Q: What does r2SCAN give for CsCl-type CoAl?
A: The nearest neighbours (Co–Al) is 2.45 Å.

Q: What does r2SCAN give for Y3Ni13B2 (space group P6/mmm)?
A: The nearest neighbours (Ni–B) is 2.02 Å, the nearest neighbours (Ni–Ni) is 2.41 Å, the nearest neighbours (Y–B) is 2.84 Å and the nearest neighbours (Y–Ni) is 2.84 Å.

Task: estimate the r2SCAN result for K2Mg2TeO6 (space group C2/m).
Answer: nearest neighbours (Te–O) 1.94 Å, nearest neighbours (Mg–O) 2.10 Å and nearest neighbours (K–O) 2.69 Å

Task: estimate the r²SCAN+rVV10 result for CaSbS2F (space group P4/nmm).
Answer: nearest neighbours (Ca–F) 2.34 Å and nearest neighbours (Sb–S) 2.39 Å

Q: What does r2SCAN give for Ba3GaGe3 (space group Imm2)?
A: The nearest neighbours (Ga–Ge) is 2.52 Å, the nearest neighbours (Ge–Ge) is 2.60 Å, the nearest neighbours (Ba–Ge) is 3.44 Å and the nearest neighbours (Ba–Ga) is 3.46 Å.

Q: What does r²SCAN+U give for Li4MnIrO6 (space group C2)?
A: The nearest neighbours (Mn–O) is 1.91 Å, the nearest neighbours (Ir–O) is 1.97 Å and the nearest neighbours (Li–O) is 2.04 Å.

Q: What does r2SCAN give for LaPtIn (space group P-62m)?
A: The nearest neighbours (Pt–In) is 2.82 Å and the nearest neighbours (La–Pt) is 3.12 Å.

Q: What does r²SCAN+rVV10 give for Rb6TeI2Br2 (space group C2/m)?
A: The nearest neighbours (Rb–Br) is 3.40 Å, the nearest neighbours (Rb–Te) is 3.44 Å and the nearest neighbours (Rb–I) is 3.65 Å.

Task: estimate the r²SCAN+rVV10 result for RbAuPSe2S (space group C2/m).
Answer: nearest neighbours (P–S) 1.98 Å, nearest neighbours (P–Se) 2.24 Å, nearest neighbours (Au–Se) 2.42 Å and nearest neighbours (Rb–S) 3.38 Å

Task: estimate the r2SCAN result for Nb4AuAl (space group Cmmm).
Answer: nearest neighbours (Au–Al) 2.78 Å and nearest neighbours (Nb–Nb) 2.78 Å

Task: estimate the r2SCAN result for La4Mg5Co2 (space group P2/m).
Answer: nearest neighbours (La–Co) 2.65 Å, nearest neighbours (Mg–Co) 3.03 Å and nearest neighbours (Mg–Mg) 3.05 Å

Q: What does r2SCAN give for ScIrSn2 (space group Cmcm)?
A: The nearest neighbours (Ir–Sn) is 2.71 Å and the nearest neighbours (Sc–Ir) is 2.92 Å.

Q: What does r²SCAN+rVV10 give for PbSCl (space group C2/m)?
A: The nearest neighbours (S–S) is 2.06 Å, the nearest neighbours (Pb–S) is 2.93 Å and the nearest neighbours (Pb–Cl) is 2.95 Å.

Task: estimate the r2SCAN result for AgPO3 (space group Pnma).
Answer: nearest neighbours (P–O) 1.49 Å and nearest neighbours (Ag–O) 2.18 Å

Task: estimate the r²SCAN+U result for MnRhAsO6 (space group P-31c).
Answer: nearest neighbours (As–O) 1.84 Å, nearest neighbours (Rh–O) 1.96 Å and nearest neighbours (Mn–O) 2.10 Å

Task: estimate the r2SCAN result for Sc5Mg2Pt2In (space group P4/mbm).
Answer: nearest neighbours (Sc–Pt) 2.64 Å, nearest neighbours (Sc–In) 3.03 Å and nearest neighbours (Mg–Pt) 3.19 Å

Q: What does r2SCAN give for TaFe4In (space group F-43m)?
A: The nearest neighbours (Fe–Fe) is 2.44 Å, the nearest neighbours (Fe–In) is 2.87 Å and the nearest neighbours (Ta–Fe) is 2.87 Å.

Q: What does r²SCAN+rVV10 give for KYPuCl6 (space group P-31c)?
A: The nearest neighbours (Y–Cl) is 2.65 Å, the nearest neighbours (Pu–Cl) is 2.84 Å and the nearest neighbours (K–Cl) is 3.09 Å.

Task: estimate the r2SCAN result for TaW4Mo5 (space group P4/mmm).
Answer: nearest neighbours (W–Mo) 2.72 Å and nearest neighbours (Ta–Mo) 2.78 Å

Task: estimate the r2SCAN result for TlAgIrF6 (space group C2).
Answer: nearest neighbours (Ir–F) 1.93 Å, nearest neighbours (Ag–F) 2.40 Å and nearest neighbours (Tl–F) 2.71 Å

Task: estimate the r2SCAN result for CsRbHfO3 (space group Cmcm).
Answer: nearest neighbours (Hf–O) 1.92 Å, nearest neighbours (Rb–O) 2.76 Å and nearest neighbours (Cs–O) 3.04 Å

Q: What does r²SCAN+U give for Rb2KPuBr6 (space group P21/c)?
A: The nearest neighbours (Pu–Br) is 2.87 Å, the nearest neighbours (K–Br) is 3.21 Å and the nearest neighbours (Rb–Br) is 3.45 Å.

Q: What does r2SCAN give for La6AgGa5 (space group Immm)?
A: The nearest neighbours (La–Ga) is 3.25 Å and the nearest neighbours (La–Ag) is 3.30 Å.

Task: estimate the r²SCAN+rVV10 result for C8H2Cu2O6 (space group R-3).
Answer: nearest neighbours (H–C) 1.08 Å, nearest neighbours (C–O) 1.26 Å, nearest neighbours (C–C) 1.39 Å and nearest neighbours (Cu–O) 1.92 Å

Q: What does r2SCAN give for NaCuTiSe3 (space group P21/m)?
A: The nearest neighbours (Cu–Se) is 2.37 Å, the nearest neighbours (Ti–Se) is 2.51 Å and the nearest neighbours (Na–Se) is 2.98 Å.

Q: What does r2SCAN give for La5CoSn2 (space group Pbam)?
A: The nearest neighbours (La–Co) is 2.55 Å and the nearest neighbours (La–Sn) is 3.31 Å.

Task: estimate the r²SCAN+rVV10 result for RbSrHgCl5 (space group C2/c).
Answer: nearest neighbours (Hg–Cl) 2.50 Å, nearest neighbours (Sr–Cl) 2.77 Å and nearest neighbours (Rb–Cl) 3.18 Å

Q: What does r²SCAN+U give for MgV4Sb2(PO4)6 (space group C2)?
A: The nearest neighbours (P–O) is 1.48 Å, the nearest neighbours (V–O) is 1.88 Å, the nearest neighbours (Mg–O) is 2.13 Å and the nearest neighbours (Sb–O) is 2.13 Å.

Q: What does r2SCAN give for Ti2RuPt5 (space group Pbam)?
A: The nearest neighbours (Ti–Ru) is 2.68 Å, the nearest neighbours (Ti–Pt) is 2.69 Å and the nearest neighbours (Pt–Pt) is 2.73 Å.

Q: What does r²SCAN+rVV10 give for NaGe3As3 (space group Pmc21)?
A: The nearest neighbours (Ge–As) is 2.42 Å and the nearest neighbours (Na–Ge) is 3.00 Å.

Task: estimate the r²SCAN+U result for Tl2MgPu3O12 (space group P-1).
Answer: nearest neighbours (Pu–O) 1.83 Å, nearest neighbours (Mg–O) 2.05 Å and nearest neighbours (Tl–O) 2.67 Å

Task: estimate the r2SCAN result for SrIrAl2 (space group R-3m).
Answer: nearest neighbours (Ir–Al) 2.52 Å and nearest neighbours (Sr–Al) 3.30 Å